formula & symmetry & system & functional & remark & result & experiment \\
\hline
In$_{5}$Al$_{3}$P$_{7}$As & Cm, #8 & +1.5% biaxial strain parallel to (001) & PBEsol & - & lattice parameter along the a axis 8.241 angstrom; b 8.254 angstrom; c 12.02 angstrom; density 4.093 g/cm3; mean NN distance 2.464 angstrom; shortest In–X distance (X in the first shell) 2.539 angstrom & - \\
Hg$_{6}$Si$_{2}$O$_{7}$ & - & 2D slab, uniaxial strain of +2.4% parallel to the shortest primitive vector, no Poisson relaxation & LDA & - & conduction band minimum below the vacuum level 3.0 eV & - \\
AgInSn & F-43m & - & PBE & without LO-TO splitting & ω$_{max}$(Γ) 118 cm^-1 & - \\
Al3As2Sb & I-4m2 & I-4m2 order & LAK & - & V/N 26 A^3/atom & - \\
Fe$_{6}$CuSn$_{4}$ & R-3m, #166 & at 5 GPa & PBEsol & - & lattice parameter along the a axis 5.229 angstrom; c 20.09 angstrom; density 9.146 g/cm3; mean NN distance 2.490 angstrom; shortest Fe–X distance (X in the first shell) 2.446 angstrom; maximum distance from Fe to its first-shell neighbors 2.783 angstrom & - \\
TiGeS₃Se & P3m1, #156 & - & PBE+D3(BJ) & - & V/N 20 A^3/atom & - \\
AlGa$_{3}$O$_{6}$ & Cm, #8 & - & PW91 & - & CBM effective mass 0.26 m0 & - \\
Na$_{2}$Cr$_{6}$O$_{13}$ & C2/m, #12 & - & r²SCAN & - & maximum site-projected spin moment 2.430 μB & - \\
PdAuAg$_{6}$ & P4/mmm, #123 & -2.4% biaxial strain parallel to (001) & vdW-DF-cx & - & V/N 17 A^3/atom & - \\
Na2ClI & Amm2 & - & rev-vdW-DF2 & doubtful & direction-averaged hole mass m$_{h}$ (harmonic mean) 0.850 m0 & - \\
Zr$_{2}$CN & P4/mmm, #123 & -3% uniaxial strain parallel to [001] & PBEsol & - & avg. transverse strain ε$_{T}$ 0.546 % & - \\
KNaMg$_{2}$As$_{2}$ & P4mm, #99 & +3% biaxial strain parallel to (100) & HSE03 & - & calculated minimum direct band gap 1.258 eV & - \\
MnFe$_{2}$CoNi$_{8}$ & C2/m, #12 & - & SevenNet-0 (machine-learned potential) & - & lowest q = 0 optical phonon frequency ν$_{opt}$ (minus sign if imaginary) 103.5 cm^-1 & - \\
Hf$_{2}$ZrTiO$_{8}$ & C222, #21 & +2.4% biaxial strain parallel to (001) & r²SCAN+D3(BJ) & - & V/N 14 A^3/atom & - \\
Ti$_{2}$SeTe$_{3}$ & P2$_{1}$/m, #11 & - & r²SCAN+D3(BJ) & - & density 5.860 g/cm3; mean NN distance 2.688 angstrom; lattice parameter along the a axis 6.441 angstrom; b 3.698 angstrom; c 13.44 angstrom; lattice parameter β (conventional cell) 99.29 ° & - \\
wurtzite AlN & P63mc & - & PBEsol & - & lowest q = 0 optical phonon frequency ν$_{opt}$ (minus sign if imaginary) 235.6 cm^-1; average high-frequency dielectric constant 4.563 & electronic permittivity 4.6 \\
NiAgIn$_{3}$ & P3m1, #156 & +1% biaxial strain parallel to (10-10) & PBE & - & DOS within ~0.2 eV of E$_{F}$ 0.300 states/eV per atom; strain energy 1.354 meV atom⁻¹; mean in-plane stress (negative in compression) 1.055 GPa & - \\
Cs$_{4}$Au$_{6}$S$_{5}$ & P31m, #157 & at 1 GPa & r²SCAN & - & calculated energy gap 2.5 eV & - \\
HfGeTi$_{2}$O$_{8}$ & P422, #89 & - & PBE & - & ΔE$_{f}$ -2.6 eV atom⁻¹ & - \\
InGaSe$_{2}$ & R3m, #160 & - & LDA (VWN) & doubtful: the gap is so narrow that the bands may be crossed or inverted & calculated energy gap 0.1 eV & - \\
face-centered cubic Ti & - & - & RPBE & - & DOS within ~0.2 eV of E$_{F}$ 1.773 states/eV per atom; average Fermi velocity 3.236 10⁵ m/s; Voigt–Reuss–Hill shear modulus 37.26 GPa; Young's modulus E in the Hill approximation 99.55 GPa; elastic tensor component C$_{11}$ 126.3 GPa; elastic tensor component C$_{12}$ 88.63 GPa & Ti (hcp, P63/mmc): Young's modulus 120 GPa; Ti (α, P63/mmc): shear modulus 45.6 GPa \\
BaPbZr$_{2}$O$_{6}$ & Pmm2, #25 & -3% biaxial strain parallel to (010) & PET-OMat-S+D3(BJ) (machine-learned potential) & - & V/N 14 A^3/atom & - \\
TiNbGeSi$_{3}$ & C222, #21 & at the lattice parameters of TiZrGeSi$_{3}$ & PBEsol & - & DOS within ~0.4 eV of E$_{F}$ 0.322 states/eV per atom & - \\
Cu$_{6}$Hg$_{3}$As$_{4}$S$_{12}$ & R3, #146 & -1.5% uniaxial strain parallel to [0001] & LDA & - & calculated energy gap 0.3 eV & - \\